## homogeneous gas-phase protolytic reaction between Sn(NH2)Cl3 and NH3 producing Sn(NH2)2Cl2 and HCl
transition-state theory with Eckart tunneling on ωB97M-V//ωB97X-D3(BJ) results
remark: this method missed its lab check on rates
log10 k at 100 °C (high-pressure limit, k in cm³ molecule⁻¹ s⁻¹): -20.3
log10 k at 200 °C (high-pressure limit, k in cm³ molecule⁻¹ s⁻¹): -18.9
log10 k at 300 °C (high-pressure limit, k in cm³ molecule⁻¹ s⁻¹): -18.0
log10 k at 400 °C (high-pressure limit, k in cm³ molecule⁻¹ s⁻¹): -17.3

## α-cristobalite SiO2(101) with 4.9 × 10¹⁴ F atoms per cm², ligand transfer F* + Al(CH3)2(OCH3) → OCH3* + AlF(CH3)2, which hands OCH3 to a top Si atom (originally bonded to 3 O and 1 F), simulation cell with a 1.63 nm² cross-section parallel to the surface
HSE06-D3(BJ)//r2SCAN+rVV10 results
remark: r2SCAN+rVV10 missed its lab check on barriers; no saddle was found
barrier height measured from the adsorbed state: 0.85 eV
max_(i<j) (E_j − E_i) along the reaction path, including desorption: 0.85 eV

## aqueous-phase scission of the hafnium–oxygen bond in HfF3-OHf(OH)3 (a molecular model for HfO2) by the HF2⁻ ion, 3 added explicit waters, c(etchant) = 1 mol/L, via initial addition of the new group to the metal
ωB97M-V/SMD//B3LYP-D4 results
remark: this method missed its lab check; the metal has fewer neighbors than in many solids, so may react far more easily than its film; the metal may hold too few waters; ωB97M-V's barriers on metals are below measured ones; forms with a further bridge, which can be much lower, were left out
in vacuo electronic energy contribution to the free energy of activation at 25 °C: 71.6 kJ/mol
continuum solvation contribution to the Gibbs energy of activation at 25 °C: -20.1 kJ/mol
zero-point energy contribution to the Gibbs free energy of activation at 25 °C: -0.2 kJ/mol
thermal enthalpy correction to ΔG‡ (excluding ZPE) at 25 °C: -2.9 kJ/mol
entropy term (-TΔS) of the free energy barrier at 25 °C: 8.0 kJ/mol

## β-Si3N4(0001) functionalized with NH2 at 6.0/nm² and NH at 6.0/nm², gain peak (mostly the symmetric C-H stretch of CH3 bonded to O) in the infrared difference spectrum (after less before, reacting groups only, field normal to the surface, 20 cm-1 line width) of the step N-H* + Si(nPr)(OMe)3 → N-Si(nPr)(OMe)2* + MeOH, cell covering 1.5 square nanometres
r2SCAN+rVV10 results
remark: not checked against measurements; the product may have lower forms
IR intensity increase ΔI per cell, as one line of the same peak height: 35 km/mol

## reaction AlH3(N(CH3)3)* → AlH3* + N(CH3)3* on Al-terminated γ-TiAl(110) precovered with 7.3 Br per nm², 1.37 nm² of surface per periodic cell
harmonic transition-state theory on r2SCAN+rVV10//rev-vdW-DF2 results
remark: the same calculation in rev-vdW-DF2 missed its lab check on clean surfaces' barriers; the layer has a lower arrangement that the search missed; the barrier may be too high, as the path starts above the reactants' lowest state; the saddle has no imaginary mode on a rigid slab; the surface itself rearranges; counts from the reactant's rearranged layer; the top may be too high, as its layer is in a higher form than the reactant's; may include a further rebuilding of the surface; any barrier to entering the layer is left out; the slab's lower magnetic state isn't used; may be too fast, as any rise to the separated fragments isn't counted
log10 of the reactive uptake coefficient at 300 °C, excluding site blocking by the layer: 0.0

## aluminium nitride, H–Y defect pair (H(i)–Y(Al)), charge 0, spin 1/2, about Cs symmetry, nucleus: Y with 1 H at 2.15 Å and 5 N at 2.16 to 2.90 Å, part of the defect, 2.15 Å from the atom with the most spin
PBEsol on HSE06 geometries results
remark: this charge is never the stable one; the isotropic part lacks core polarization
⁸⁹Y isotropic hyperfine coupling constant: 3.54 MHz
⁸⁹Y dipolar hyperfine coupling constant T (A∥ = A_iso + 2T): -6.68 MHz

## gas-phase dissociative electron attachment e⁻ + CoCp(CO)(SMe2) → CoCp(CO)⁻ + Me2S
ωB97M-V//ωB97X-D3(BJ) results
remark: not checked against measurements; the double hybrid and the other functionals disagree; a ground state's spin is unsure; spin-contaminated
0 K thermochemical threshold energy: -0.24 eV

## F/Al(111) at a coverage of 29.0 atoms/nm², recoil ejection of Al from the surface, kick along the outward normal to the Al atom, which has 6 Al-F and 3 Al-Al bonds to the surface and lies 0.98 Å below the highest atom, 0.83 nm² cell at 0 K
r2SCAN molecular dynamics results
remark: this method missed its lab check on differences between elements' cohesive energies; it probably has to squeeze past another atom; from the kinematics of one elastic head-on hit from behind, so not a sputtering threshold
binary-collision lower limit on the He ion energy needed for the threshold recoil: 49.2 eV
binary-collision lower limit on the Ne ion energy needed for the threshold recoil: 22.6 eV
binary-collision lower limit on the Ar ion energy needed for the threshold recoil: 23.0 eV
binary-collision lower limit on the Kr ion energy needed for the threshold recoil: 30.0 eV
binary-collision lower limit on the Xe ion energy needed for the threshold recoil: 39.1 eV
minimum incident electron energy to transfer the threshold recoil energy: 223 keV

## MgO (Fm-3m), Li on Mg's site next to Na on Mg's site, charge 0, spin 1, about C2v symmetry, nucleus: Mg with 6 O at 2.02 to 2.14 Å, 2.14 Å from the atom with the most spin, mean of 2 alike
r2SCAN on HSE06 geometries results
remark: HSE06, which gave the structure, may spread the hole too far
²⁵Mg NQCC: 1.85 MHz
Voronoi spin population of the atom: 0.002 electrons

## TaN (P-62m), Br trapped at a vacancy of N, Br next to 5 Ta and 6 N
r²SCAN results
q_Bader(Br): -0.85 e
QTAIM atomic basin volume of Br: 16.2 Å^3

## bare Ta(110) slab, C atom (in C2H6N; bonded to 3 H and N; one of 2 alike) of the adsorbed product of the step Ti(NMe2)4 → Ti(NMe2)3* + NMe2*, surface coverage 0.81 nm⁻²
RPBE ΔSCF on r2SCAN+rVV10 geometries results
remark: not checked against measurements; the product may have lower forms
core-level C 1s binding-energy shift (relative to C bonded to 3 H and N in gaseous Ti(NMe2)4, a mean over 8 such atoms, after adding the adsorbate-free surface's work function): -0.66 eV

## monoclinic HfO2 (P21/c), Sc on Hf's site next to interstitial Li, charge +1, spin 1/2, about C1 symmetry, nucleus: O with 1 Li at 2.14 Å, 1 Sc at 2.19 Å and 2 Hf at 2.21 to 2.27 Å, with the most spin
r2SCAN on HSE06 geometries results
remark: in a test radical the isotropic part was over 25% off the all-electron value
¹⁷O isotropic hyperfine coupling constant: -79.6 MHz
uniaxial hyperfine constant b of the oxygen-17 nucleus (A∥ = a + 2b): -100 MHz

## gas-phase dissociative electron attachment e⁻ + YH(NMe2)2 → YH(NMe2) + NMe2⁻
B2GP-PLYP-D3(BJ)//ωB97X-D3(BJ) results
remark: not checked against measurements
0 K thermochemical threshold energy: 3.27 eV

## Ruddlesden-Popper Sr4Ti3O10 supercell (2 f.u.) containing 2 K on the Sr sublattice and 2 Ta on the Ti sublattice, most stable configuration found, zero-stress relaxation, SG C2, axes a ≤ b as in the ideal Ruddlesden-Popper cell
LDA results
remark: the same calculation in r2SCAN+rVV10 missed its lab check; the Ruddlesden-Popper cell can't hold tilts that may lower it; the cell is polar, so this may be a frozen ferroelectric's response
a-axis soft-mode frequency: 105 cm⁻¹
frequency of the soft mode polarized along b: 112 cm⁻¹
soft-mode frequency along the c axis: 134 cm⁻¹
Δε_soft/ε_ion along a: 0.23
b-axis soft-mode contribution normalized to the b-axis ionic dielectric constant: 0.32
soft-mode fraction of the ionic dielectric constant along c: 0.12

## aqueous [TeO2F3(OH)]²⁻/[TeOF3(OH)]²⁻ couple (2 H⁺ and 2 e⁻ consumed, H2O released)
r2SCAN-D4/SMD//B3LYP-D4 with 12 explicit outer waters results
remark: the method's mean absolute error on like measurements is 0.30 V
standard half-cell reduction potential versus SHE: 1.01 V

## aqueous scission of the silicon–oxygen bond in SiH(GeH3)2-OH (a molecular model for SiGe) by HF in the presence of H3O⁺, associative mechanism, 3 additional explicit waters, preformed etchant complex at 1 mol/L
ωB97M-V/SMD//B3LYP-D4 results
remark: this method missed its lab check; no saddle was found, so a constrained structure stands in for it
ΔG(isolated reactants → transition state 2) for cleavage of the Si–O bond at 25 °C: 12.1 kJ/mol

## a-InGaZnO (In:Ga:Zn = 2:1:2), O atom (bonded to 2 In and 1 Ga; 2.56 Å from the defect) at interstitial H (charge +1; as a hydroxyl; nearest metals In at 2.5 Å, In at 2.5 Å, In at 2.7 Å, Zn at 3.0 Å and In at 3.3 Å)
r²SCAN results
remark: not checked against measurements; a learned potential made the glass; without the cell's charged background, about 0.2 eV higher per unit of positive charge; with the core hole its sign may differ
O 1s binding energy shift in the initial-state approximation, relative to the O mean in the pristine film: 0.23 eV
initial-state O 1s core-level shift (CLS) from the same atom's binding energy in the pristine structure: -0.02 eV

## Si substituting for Ni at the coincidence interface of Si-terminated NiSi2(111) with O-terminated α-quartz SiO2(0001), 1 antisite/0.88 nm², 7:4 surface-cell match, twist angle 19.1°, strain in SiO2 of 2.4% and 2.4%
GGA-PBEsol results
remark: the same calculation in r2SCAN missed its lab check; an idealized interface, with no sites tried inside the SiO2; the partner has distorted; the conductor would break within itself first; the bare oxygen-rich face may have a lower form
Rice–Wang ΔW per antisite atom segregated to the NiSi2 fracture surface (negative if embrittling): -1.35 eV

## a-InGaZnO4 (6.9 OH/nm²), band of the Ga-O stretch of OH bonded to Ga (one mode per cell) at the reacting site after the step O-AlCl2* + H2O → O-AlCl(OH)* + HCl (earlier: AlCl3 monomer binds at O-H and loses Cl as HCl), cell covering 1.2 square nanometres
rev-vdW-DF2 results
remark: such values missed their lab check in r2SCAN+rVV10; one small patch, and a learned potential made the glass; the product may have lower forms
harmonic wavenumber: 575 cm⁻¹

## H3PO4-assisted attack of water on Si(OH)3-OAl(OH)2(H2O) (a cluster representing aluminum silicate) that breaks the Si–O bond in aqueous solution, 3 added explicit waters, c(etchant) = 1 mol/L, along the associative path
ωB97M-V/C-PCM//B3LYP-D4 results
remark: this method missed its lab check; the metal has fewer neighbors than in many solids, so may react far more easily than its film; the metal may hold too few waters; forms with a further bridge, which can be much lower, were left out
base-10 logarithm of the per-bond Eyring rate in s⁻¹ at 25 °C and an etchant concentration of 1 mol L⁻¹: -2.7

## hafnium diboride (#191), Ni diffusing interstitially
RPBE on r2SCAN geometries results
remark: not checked against measurements
migration energy in the (001) plane: 2.12 eV
migration barrier in all three dimensions: 2.38 eV
energy cost of the true interstitial over the most stable form, where it replaces a host atom on its site: 1.96 eV
interstitial migration energy E_m along a path that never takes a substitutional site: 0.16 eV

## (Ga + Mo)-doped rutile TiO2 (16-f.u. cell, Ti sites substituted with 2 Ga and 1 Mo), lowest-energy config. found, stress = 0, SG Cm
HSE06 on r2SCAN+rVV10 geometries results
remark: not checked against measurements
calculated energy band gap: 2.99 eV

## w-ZnS:Cd with Cd at 50% of cation sites, fully relaxed Zn24Cd24S48 supercell, one special quasi-random structure
HSE results
remark: not checked against measurements
longitudinal bulk acoustic wave velocity along the c axis, open circuit: 5.08 km/s

## atomic H adsorbed on Si-terminated Mo3Si(110) precovered with 17.7 Si per nm², 1.35 nm² of surface per periodic cell
RPBE//rev-vdW-DF2 results
remark: the same calculation in rev-vdW-DF2 missed its lab check on clean surfaces; the surface itself rearranges; the layer rearranges into a lower form than its reference; the search may have missed a lower arrangement of the layer
formation energy with H2(g) as the reference state: -0.29 eV
ΔΔE_ads vs. clean surface (positive = weaker binding): -0.36 eV

## NO-substituted 1T-SnS2 single layer, NO on the S sublattice, free-standing
rev-vdW-DF2 results
remark: the same atoms are lower as another defect; such values missed their lab check
(0/+) thermodynamic transition level above the valence band edge: 0.13 eV
(0/+) thermodynamic transition level below the conduction band edge: 1.35 eV
absolute (+1/0) transition level (vacuum level = 0): -6.81 eV

## gas-phase abstraction Ru(cymene)(chd) + OH → Ru(cyclo[CH2CHCHCHCHCH])(cymene) + H2O, chd: 1,3-cyclohexadiene, cymene: p-cymene
transition-state theory with Eckart tunneling on PW6B95-D3(BJ)//ωB97X-D3(BJ) results
remark: not checked against measurements; overstated, as the saddle lies below the reactants
log10 k at 100 °C (high-pressure limit, k in cm³ molecule⁻¹ s⁻¹): -10.7
log10 k at 200 °C (high-pressure limit, k in cm³ molecule⁻¹ s⁻¹): -11.2
log10 k at 300 °C (high-pressure limit, k in cm³ molecule⁻¹ s⁻¹): -11.5
log10 k at 400 °C (high-pressure limit, k in cm³ molecule⁻¹ s⁻¹): -11.7

## In diffusion along the coincidence interface of Rh(111) with Al-terminated α-Al2O3(0001), matched at 3:1 surface cells, rotated by 30°, Al2O3 strained by -2.2% and -2.2%
r²SCAN results
remark: this method missed its lab check; an idealized interface; the cell's two interfaces act on each other across the thin layer
E_seg relative to the most stable bulk Rh site (negative = bound): -0.37 eV

## hydroxyl-covered α-Al2O3(0001) surface bearing 15.3 bridging OH groups nm⁻², reaction O-H* + O-GaMe2* → (O)2GaMe* + CH4 (later ligand exchange; following O-H* + GaMe3 → O-GaMe2* + CH4; the grafted Ga is bonded to one O and one OH of the surface), cell cross-section 1.37 nm² parallel to the surface
HSE06-D3(BJ)//r2SCAN+rVV10 results
remark: not checked against measurements
E_rxn to the isolated products, best site sampled: -0.80 eV

## 4H-carborundum, vacancy–Sc defect pair (VC–ScSi), hk pair with h on the C sublattice and k on the Si sublattice, net magnetic moment 1 μB when the charge is 0 and 0 μB when it is -1
HISS results
remark: the spin is unsure; such barriers missed their lab check, and real ones can be far lower
classical barrier to electron trapping by the defect in charge state 0, from configuration-coordinate curves: 0.50 eV
non-radiative electron-capture barrier by Marcus theory, starting from charge state 0: 0.35 eV
classical h⁺ capture barrier (CCD curve crossing, q_initial = -1): 2.20 eV
activation barrier for capture of a hole at charge -1, Marcus model: 1.99 eV

## the reaction CHNH2* → CNH2* + H* on Al-terminated D023-ZrAl3(110)
RPBE//rev-vdW-DF2 results
remark: not checked against measurements
energy of reaction with all species adsorbed separately: 0.05 eV

## GaN(10-10) (clean surface), C atom (bonded to 3 H and Pt; C-Pt 2.07 Å) of intact adsorbed Pt(MeCp)Me3, surface coverage 1.01 nm⁻²
PBEsol ΔSCF on r2SCAN+rVV10 geometries results
remark: not checked against measurements; partly dissociated, with a bond stretched by over 18%; at best metastable, as a reacted form is lower
core-level C 1s binding-energy shift (relative to C bonded to 3 H and Pt in gaseous Pt(MeCp)Me3): -0.03 eV

## hydroxylated β-Ga2O3(010) with 5.8 terminal and 5.8 bridging OH per nm², etch step *Ga + *OH + HCl(g) + H2O(g) → *Ga-Cl + H2O(g) + H2O(g) (HCl turning OH into H2O, with H2O as the proton's relay), computational cell spanning 1.37 nm² in the surface plane
r2SCAN+rVV10 results
ZPE correction to the coadsorption energy of both molecules before reaction: 0.17 eV
ZPE correction to the reaction energy (separated reactants → separated products): 0.04 eV